Simulation summary

r2SCAN meta-GGA run on Ni7Ir3 (#12) finished: theoretical density = 13.83 g cm⁻³, energy relative to competing phases = 50 meV per atom, E_coh per atom = 5.36 eV atom⁻¹, DOS at EF = 1.22 per eV per atom
HSE06 hybrid DFT run on tialite (aluminium titanate) finished: theoretical min. direct gap = 5.10 eV, theoretical density = 3.74 g cm⁻³, energy relative to competing phases = 18 meV per atom; vs lab value: density 3.68 g/cm³
HSE06 hybrid DFT run on Na2CuSbS4 (I-4) finished: theoretical min. direct gap = 1.88 eV, theoretical band gap with SOC = 1.88 eV
HSE06 with spin-orbit coupling where it matters, over all directions run on spinel cadmium aluminate (#227) finished: conduction-band effective mass = 0.35 mₑ
r2SCAN meta-GGA run on Sr4Ag7S8 (P3m1) finished: formation energy from the elements = -1.06 eV atom⁻¹
r²SCAN+rVV10 run on Rh5In4Al (Cmmm) finished: formation energy from the elements = -0.62 eV atom⁻¹
r2SCAN meta-GGA run on NaV3N4 (#164) finished: total magnetic moment per atom = 0.00 Bohr magnetons per atom
r2SCAN meta-GGA run on Hf2ZnN (Cmcm), (010) surface finished: surface energy σ = 1.66 J/m^2
HSE06+D3 run on chalcopyrite-type CuPN2 finished: formation energy from the elements = -0.34 eV atom⁻¹
r2SCAN meta-GGA run on Cs4Nb4Mo3O14 (#174) finished: formation energy from the elements = -2.39 eV atom⁻¹
r2SCAN meta-GGA run on BaTi3N4 (P4/nmm) finished: formation energy from the elements = -1.59 eV atom⁻¹
r2SCAN meta-GGA run on Cs2Na10Pt13Cu10 (#12) finished: formation energy from the elements = -0.23 eV atom⁻¹